With rev-vdW-DF2, we obtain for O3(ads) on Ru(10-15) with an initial acetylacetonate coverage of 1.8 per nm² (1.69 nm² cell, acac: acetylacetonate) (remark: the program warned about an electronic state; includes a transfer of charge that depends on the cell, and is probably overstated; an adsorbed state may be short-lived; only a state on top of the layer, and a chemisorbed one may have been missed; it may split as it lands) a O-O bond length within the adsorbate of 1.31 Å.